formula & space group & system & method & D(E) averaged from about 0.2 eV below to about 0.2 eV above E$_F$ [states/eV per atom] \\
\hline
CrRh2 & Cmcm & (010) surface, 6.8 Å film & DFT-HSE06 & 0.950 \\
Hf$_3$NiGe$_2$(100) & Pnma & 15.9 Å thick film & vdW-DF3-opt2 & 0.655 \\
WRu$_2$(001) & I4$_1$/amd & 5.9 Å thick film & WC & 1.188 \\
Ti$_6$MnP$_2$ & P-62m & - & DFT-HSE06 & 0.794 \\